r2SCAN on HSE06 geometries run on β-trisilicon tetranitride, Ti interstitial (Ti_i), charge +1, spin 3/2, about S6 symmetry, nucleus: N with 3 Si at 1.71 to 1.73 Å, 4.46 Å from the atom with the most spin, mean of 6 alike finished: quadrupole coupling eQVzz/h of ¹⁴N = -2.36 MHz, net spin on the atom (in its Voronoi cell) = 0.003 electrons